sellaite (MgF2), Sb dopant on a Mg site
functional: DD-RSH-CAM
dNN(Sb–F) at q = +3: 1.85 Å
displacement of Sb from the lattice site in charge state +3: 0.01 Å
dNN(Sb–F) at q = +1: 2.05 Å
displacement of Sb from the lattice site in charge state +1: 0.21 Å
dNN(Sb–F) at q = 0: 2.18 Å
displacement of Sb from the lattice site in charge state 0: 0.01 Å